DFT results

Crystal; Space group; Case; Functional; Remark; Result
NiAs-type ZrTe; -; -; LDA; doubtful; average Fermi velocity 3.104 10⁵ m/s
Au2SnSb; P-6m2; -; GGA-PBEsol; doubtful; average Fermi velocity 8.270 10⁵ m/s
Sr2CoGe; R3m; -; HSE; doubtful; average Fermi velocity 3.770 10⁵ m/s
AgInSeTe; R3m; (0001) plane strained biaxially by -2.4%; GGA-PBEsol; doubtful; average Fermi velocity 3.536 10⁵ m/s
ScBi; Pm-3m; -; WC; doubtful; average Fermi velocity 3.003 10⁵ m/s
simple cubic Si; -; -; GGA-PBEsol; doubtful; average Fermi velocity 13.06 10⁵ m/s
MnPtNi2; P4/mmm; -; GGA-PBEsol; doubtful; average Fermi velocity 2.544 10⁵ m/s
PdSe; P63/mmc; -; vdW-DF3-opt2; doubtful; average Fermi velocity 4.765 10⁵ m/s
HfSc2Cu; P4/mmm; -; MS-PBEl; doubtful; average Fermi velocity 2.585 10⁵ m/s
W2RuPt; P4/mmm; in the W2RuNi lattice; WC; -; average Fermi velocity 6.832 10⁵ m/s
HfTe; P63/mmc; -; LDA; doubtful; average Fermi velocity 3.782 10⁵ m/s
auricupride (AuCu3); -; -; WC; doubtful; average Fermi velocity 8.606 10⁵ m/s
PtCu3; Pm-3m; -; HSE; doubtful; average Fermi velocity 8.217 10⁵ m/s
PdAgGa2; P4/mmm; -; mBEEF; doubtful; average Fermi velocity 9.571 10⁵ m/s
NiZn3; I4/mmm; in the NiAu3 lattice; r²SCAN; -; "average Fermi velocity 7.834 10⁵ m/s; largest on-site spin moment 0.000 μB"
RuIr; P-3m1; (0001) plane strained biaxially by -1%; rev-vdW-DF2; -; average Fermi velocity 5.206 10⁵ m/s
TiZnPb2; P4/mmm; -; HSE; doubtful; average Fermi velocity 5.575 10⁵ m/s
ZnRhTe; F-43m; (110) plane strained biaxially by +1.2%; r²SCAN; -; "average Fermi velocity 6.429 10⁵ m/s; strain energy E_s 1.801 meV atom⁻¹; mean biaxial stress (tension positive) 1.169 GPa"
LaBi; P4/mmm; at 1.5 GPa; HSE; doubtful; average Fermi velocity 2.486 10⁵ m/s
TiSi; P4/mmm; in the TiAl lattice; SG4; -; "average Fermi velocity 4.429 10⁵ m/s; elastic constant C11 187.4 GPa; elastic constant C12 9.43 GPa; elastic constant C13 54.51 GPa; elastic constant C33 167.0 GPa; elastic constant C44 43.75 GPa"
L10 AuCu; P4/mmm; +1.6% uniaxial strain along [110]; r²SCAN; doubtful; average Fermi velocity 10.39 10⁵ m/s
MgSc2Fe; P4/mmm; -; GGA-PBEsol; doubtful; average Fermi velocity 3.241 10⁵ m/s
alpha-Ta2C; P-3m1; (11-20) plane strained biaxially by +3%; TASK; doubtful; average Fermi velocity 4.668 10⁵ m/s
Zr2PbB; R-3m; on the lattice of Zr2GaB; HISS; doubtful; average Fermi velocity 7.127 10⁵ m/s